When Ir3LaP2 (C2/m, No. 12) is calculated with r2SCAN, the average atomic basin volume of lanthanum from Bader analysis is 18.4 Å³, the average atomic basin volume of iridium from Bader analysis is 17.7 Å³ and the average atomic basin volume of phosphorus from Bader analysis is 13.7 Å³.
When PtPd3B (Imma, No. 74) is calculated with r2SCAN, the real part of the dielectric function at 633 nm is -8.7 and the imaginary relative permittivity (2nk) at 633 nm is 17.
When TcPb3O6 (Cmc21, No. 36) is calculated with r²SCAN+rVV10, the shortest Tc–O bond length is 1.75 Å and the shortest Pb–O bond length is 2.26 Å.
When NiSbF (Pmn21) is calculated with r2SCAN, the density of states at the Fermi level is 0.22 per eV per atom.
We ran r2SCAN on Sn4Au3Ba2Sb (P-4m2, No. 115) and found that its volume per atom is 27.7 A^3/atom.
We ran r²SCAN+rVV10 on SnPb2As2S6 (P-3, No. 147) and found that its mean net atomic charge of Pb from Bader analysis is 1.11 e, its mean net atomic charge of Sn from Bader analysis is 1.13 e, its mean net atomic charge of As from Bader analysis is 0.78 e and its mean net atomic charge of S from Bader analysis is -0.82 e.
When IrMgY2 (P4/mmm, No. 123) is calculated with r2SCAN, the real part of the dielectric function at 633 nm is 0.71 and the imaginary relative permittivity (2nk) at 633 nm is 14.
We ran r2SCAN on Ni6WTa (Pmm2, No. 25) and found that its density of states at the Fermi level is 0.56 per eV per atom.
When NiKAs (C2/m, No. 12) is calculated with r²SCAN+rVV10, the shortest Ni–As bond length is 2.24 Å and the shortest K–Ni bond length is 3.19 Å.
We ran r²SCAN+rVV10 on CeSrAsP (R3m, No. 160) and found that its splitting of the top two valence bands is 0.00 eV.
When Pd3Te (I-4) is calculated with r2SCAN, the K0 is 135 GPa.
When AuPd4La2Si3 (P-4m2, No. 115) is calculated with r2SCAN, the principal EFG component Vzz at the La site is -3.98 ×10²¹ V/m², the asymmetry parameter η of the La EFG tensor is 0.55, the La quadrupolar coupling constant CQ (absolute value) is 19.8 MHz and the highest-frequency La NQR line is 4.11 MHz.
When Ag2CuPO4 (P1) is calculated with r2SCAN, the elastic constant C45 is 11.6 GPa, the elastic constant C46 is -4.2 GPa and the elastic constant C56 is -4.6 GPa.
When Zr3GaO (Cmcm) is calculated with r2SCAN, the imaginary dielectric function ε2 (interband only) at 3 eV is 13 and the imaginary dielectric function ε2 (interband only) at 5 eV is 7.5.
When PaBi2LiO6 (P21/c, No. 14) is calculated with r2SCAN, the formation energy from the elements is -2.26 eV/atom.
We ran r²SCAN+rVV10 on C15H14N4O4 (P-1, No. 2) and found that its mh* (3° from b) is 2.1 m_0 and its effective mass of holes at 14° to the c-axis is 6.0 m_0.
When Li3CoB2O6 (P-1, No. 2) is calculated with r²SCAN+U shifted to the HSE06 gap, the absorption threshold for vertical transitions at α = 1 μm⁻¹ is 3.09 eV, the calculated blueshift of the absorption onset from the bandgap is 0.01 eV, the absorption threshold for vertical transitions at α = 10 μm⁻¹ is 3.46 eV, the absorption coefficient at 589 nm from direct transitions is 0.00 per μm and the theoretical maximum power conversion efficiency of a 0.5 μm thick solar cell from direct absorption is 3.4 %.
We ran r²SCAN+rVV10 on Sc3SBr4Cl3 (P3m1, No. 156) and found that its formation energy from the elements is -2.17 eV/atom.
When SrPtSn2Si (I4mm) is calculated with r2SCAN, the plasma frequency is 4.04 eV, the √⟨v_F²⟩ is 7.38 ×10⁵ m/s, the product of resistivity and mean free path is 23.3 ×10⁻¹⁶ Ω m², the minimum plasma frequency is 4.00 eV, the maximum Drude plasma frequency is 4.06 eV and the figure of merit ρλ along the optimal transport axis is 21.2 ×10⁻¹⁶ Ω m².
When HfZnGaAl (Pmmm) is calculated with r2SCAN, the absorption cross section per particle volume (C_abs/V) for a small sphere immersed in water, 400 to 700 nm is 9.6 μm²/μm³ and the absorption cross section per particle volume (C_abs/V) for a small sphere immersed in water, 700 to 1350 nm is 7.2 μm²/μm³.
When Y3AsTe2 (P-3m1) is calculated with r²SCAN+rVV10, the Y 4d electron count per atom (filled states) is 2.1, the As 4s electron count per atom (filled states) is 1.5, the band center ε_4s − EF of occupied As states is -11.53 eV, the As 4p electron count per atom (filled states) is 3.9, the band center ε_4p − EF of occupied As states is -3.43 eV and the Te 5s electron count per atom (filled states) is 1.6.
We ran r2SCAN on Np2O2Se (P-3m1, No. 164) and found that its electron effective mass for density of states calculations is 2.5 m_0, its CB effective density of states at 300 K is 1e+20 cm⁻³, its CB1–CB2 separation within the CBM spin channel is 0.12 eV, its effective hole mass is 6.2 m_0, its valence band DOS mass is 14 m_0 and its effective density of states in the valence band at 300 K is 1.3e+21 cm⁻³.
When CaScPd2As2 (P63/mmc) is calculated with r2SCAN, the imaginary dielectric function ε2 (interband only) at 3 eV is 11 and the imaginary dielectric function ε2 (interband only) at 5 eV is 7.3.
We ran r2SCAN on Cm2O2(CN2) (P-3m1, No. 164) and found that its magnitude of the Cm spin magnetic moment with spin-orbit coupling is 6.17 Bohr magnetons.
We ran r²SCAN+rVV10 on BaAgKCl4 (P21/m, No. 11) and found that its Cl 3p electron count per atom (filled states) is 5.7 and its Cl 3p-band center vs. VBM (occupied states) is -2.19 eV.
We ran r2SCAN on SnIrZr (P-62c, No. 190) and found that its absorption cross section per particle volume (C_abs/V) for a small sphere immersed in water, 400 to 700 nm is 9.6 μm²/μm³ and its absorption cross section per particle volume (C_abs/V) for a small sphere immersed in water, 700 to 1350 nm is 3.1 μm²/μm³.
When Mo6Nb5Hf (Immm, No. 71) is calculated with r2SCAN, the absorption cross section per particle volume (C_abs/V) for a small sphere immersed in water, 400 to 700 nm is 12 μm²/μm³ and the absorption cross section per particle volume (C_abs/V) for a small sphere immersed in water, 700 to 1350 nm is 3.9 μm²/μm³.
We ran r²SCAN+rVV10 on Bi4GaSr4 (P42/nmc, No. 137) and found that its ρλ product along the least favorable axis is 52.7 ×10⁻¹⁶ Ω m².
When Sc2HfC2 (R-3m) is calculated with r2SCAN, the partial DOS of Sc 3d states at EF per eV and Sc atom is 0.61, the partial DOS of Hf 5d states at EF per eV and Hf atom is 0.31 and the partial DOS of C 2p states at EF per eV and C atom is 0.069.
When C9H9BN6O3 (P63/m, No. 176) is calculated with r²SCAN + SOC, the r2SCAN gap with SOC is 3.73 eV.
When RhNi2Mo (Pnma, No. 62) is calculated with r2SCAN, the absorption cross section per particle volume (C_abs/V) for a small sphere immersed in water, 400 to 700 nm is 6.3 μm²/μm³ and the absorption cross section per particle volume (C_abs/V) for a small sphere immersed in water, 700 to 1350 nm is 2.6 μm²/μm³.
When Ti5NiZn4 (P4/mmm) is calculated with r2SCAN (remark: metallic, and in good metals electrons carry most of the heat), the bulk modulus divided by modulus of rigidity is 2.09, the vl is 5.64 km s⁻¹, the shear-wave speed cs is 3.05 km s⁻¹, the average speed of sound is 3.40 km s⁻¹, the Debye temperature is 411 K and the glass limit of κ_lat is 1.1 W/m·K.